Compound; Space group; Case; Theory; Remark; Result
MoOCl4(ads) → MoCl4(ads) + O(ads) on Mo(110) at a Cl precoverage of 5.3 nm⁻²; -; surface cell area 1.12 nm²; harmonic transition-state theory on RPBE//rev-vdW-DF2; "the saddle has no imaginary mode on a rigid slab; the layer rearranges into a higher form than its reference, and a lower one may exist; the barrier may be too low, as DFT didn't follow the whole path"; log10 of the reaction probability per collision from the gas (300 °C, if the layer doesn't block it) 0.0
hydrogen adatom on the (0001) face of ruthenium with a pre-existing C5H5 adlayer of 1.3 rings per nm²; -; surface cell area 1.59 nm²; rev-vdW-DF2; -; "net Bader charge on the adsorbate -0.27 e; work function change on adsorption -0.01 eV; highest harmonic wavenumber of the adsorbate 1095 cm-1"
Cu; Fm-3m; cleavage through a sheet of Sc on Cu sites in the (111) plane, 4.52 Sc per nm² or 1 per 4 primitive cells of the plane, neutral cell, cut between atomic planes 2.06 Å apart, with Sc on the relaxed surface after cleaving; r²SCAN; -; "Bader charge of Sc 1.48 e; shortest Sc-Cu distance 2.633 Å; height of Sc above the outermost host atom 0.74 Å"
electron-impact dissociative attachment of AlF(NH2)2 gas forming Al(NH2)2 and F⁻; -; -; B2GP-PLYP-D3(BJ)//ωB97X-D3(BJ); not checked against measurements; thermochemical threshold energy at 0 K 3.49 eV
amorphous SiO2 surface with an OH density of 4.1 nm⁻²; -; "MoO2Cl2 adsorbed on a full inhibitor layer of acetylacetone (enol) (bound by Hacac → C5H7O2* + H*; 0.7 per nm²), in-plane cell area 1.45 nm², pressure of the gas 10 Pa"; transition-state theory on rev-vdW-DF2//r²SCAN+rVV10; "not checked against measurements; one patch of a glass that a learned potential made; the slab has a lower form; with estimated vibrations"; log10 of the equilibrium fractional coverage by the intact molecule, ignoring reactions (400 °C) -7.3
gas-phase reaction WCl5(OSiMe3) → WCl5 + OSiMe3; -; -; a collision-limit estimate on CCSD(T)//PBE0-D3(BJ); "not checked against measurements; spin-orbit coupling is treated only roughly"; "log10 of an upper bound on the high-pressure rate constant in s⁻¹ (200 °C) -18.6; log10 of an upper bound on the high-pressure rate constant in s⁻¹ (300 °C) -11.9; log10 of an upper bound on the high-pressure rate constant in s⁻¹ (400 °C) -7.2"
aqueous cleavage of the Si-O bond of Si(CH2SiH3)(OH)2-OSiH3 (a cluster model of a low-k film or a silane's monolayer) by H3PO4; -; 1 M etchant, 3 more waters treated explicitly, associative channel; PBE0-D3(BJ)/SMD//B3LYP-D4; "this method missed its lab check; the change with temperature is unreliable"; "log10 of the Eyring rate per bond in s⁻¹ (80 °C, 1 mol/L of etchant) -0.6; log10 of the Eyring rate per bond in s⁻¹ (160 °C, 1 mol/L of etchant) -0.3"
amorphous Al2O3 surface with an OH density of 7.2 nm⁻²; -; "tetrakis(dimethylamido)molybdenum adsorbed on a full inhibitor layer of bis(dimethylamino)dimethylsilane (bound by SiMe2(NMe2)2 + H* → SiC4H12N* + C2H7N; 1.8 per nm²), less one molecule per cell,, 1.11 nm² supercell"; transition-state theory on optB88-vdW//r²SCAN+rVV10; "not checked against measurements; its electronic state is in doubt; one patch of a glass that a learned potential made; the slab has a lower form; with estimated vibrations"; "Arrhenius activation energy of molecular desorption (250 °C) 1.51 eV; log10 of the rate constant of molecular desorption in s⁻¹ (150 °C) 5.1; log10 of the rate constant of molecular desorption in s⁻¹ (250 °C) 8.6; log10 of the rate constant of molecular desorption in s⁻¹ (350 °C) 10.9"
Cu3AsS4; P-43m, no. 215; structure optimized with r2SCAN; r²SCAN + spin-orbit coupling + Boltzmann transport with a constant mean free path; not checked against measurements; "transverse orbital magnetoresistance Δρ/ρ (averaged over three axes, with field times mean free path at 100 T nm) 1.5 %; transverse orbital magnetoresistance Δρ/ρ (averaged over three axes, with field times mean free path at 1000 T nm) 54 %; longitudinal orbital magnetoresistance Δρ/ρ (averaged over three axes, with field times mean free path at 100 T nm) 1.3 %; longitudinal orbital magnetoresistance Δρ/ρ (averaged over three axes, with field times mean free path at 1000 T nm) 26 %"
reaction in water with H2O and Ge(OH)3(NHGe(OH)3) as reactants and Ge(OH)3(NH2) and Ge(OH)4 as products; -; purely implicit solvation in pure water, undissociated molecules at 1 M; ωB97M-V/SMD//B3LYP-D4; checked against only a few measurements; "Gibbs energy of reaction at 25 °C -22.6 kJ/mol; electronic energy of reaction -1.1 kJ/mol"
gas-phase reaction GeMe3(NHEt) → GeMe3 + NHEt; -; -; PBE0-D3(BJ); -; "Ge-N distance to the leaving ligand in the reactant 1.846 Å; total Wiberg-Mayer bond order to the leaving ligand 0.86; relaxed force constant of the bond that breaks 307 N/m; Bader charge on the leaving ligand in the reactant -0.56 e; electronic dissociation energy to unrelaxed fragments 348 kJ/mol"
single molybdenum atom on the (0001) face of titanium; -; -; PBEsol; "the same calculation in r2SCAN+rVV10 missed its lab check on barriers; the search for paths was incomplete; a saddle lies slightly off the traced path; the program warned about an electronic state; functionals disagree on its spin"; barrier for exchange with a surface atom 0.633 eV